| crystal | case | method | remark | thermochemical threshold at 0 K [eV] |
|---|---|---|---|---|
| gas-phase electron-impact dissociative ionization CO(OH)$_{2}$ + e⁻ → O⁺ + C(OH)$_{2}$ + 2e⁻ | parent molecule: carbonic acid | ωB97M-V//ωB97X-D3(BJ) | - | 20.46 |
| gas-phase dissociative ionization e⁻ + SnPhCl3 → SnPhCl2 + Cl⁺ + 2 e⁻ | - | r2SCAN-D4//ωB97X-D3(BJ) | not checked against measurements | 16.69 |
| neutral loss of PF$_{3}$ on electron ionization of gaseous Pd(PF$_{3}$)$_{2}$ (products: Pd(PF$_{3}$)⁺ + PF$_{3}$ + 2 e⁻) | - | PBE0-D3(BJ)//ωB97X-D3(BJ) | not checked against measurements | 9.76 |
| gas-phase OH⁺ formation via e⁻ + Sc(OH)$_{3}$ → Sc(OH)$_{2}$ + OH⁺ + 2e⁻ | - | r2SCAN-D4//ωB97X-D3(BJ) | not checked against measurements | 18.32 |
| VOCl⁻ formation by electron attachment to gas-phase VOCl$_{2}$ with loss of a neutral chlorine atom | - | CCSD(T)//ωB97X-D3(BJ) | not checked against measurements; some of this molecule's thresholds have a large triples correction | 2.50 |
| gas-phase electron-impact dissociative ionization Ga(OSiH$_{3}$) + e⁻ → SiH$_{3}$O⁺ (rearranged) + Ga + 2e⁻ | - | ωB97M-V//ωB97X-D3(BJ) | not checked against measurements | 11.12 |
| the gas-phase dissociative electron attachment e⁻ + RhMeF2 → RhF2⁻ + CH3 | - | B2GP-PLYP-D3(BJ)//ωB97X-D3(BJ) | not checked against measurements | -0.84 |
| the gas-phase dissociative ionization e⁻ + Zr(NMe2)(OH) → Zr(NMe2) + OH⁺ + 2 e⁻ | - | CCSD(T)//ωB97X-D3(BJ) | not checked against measurements; a ground state's spin is unsure | 18.33 |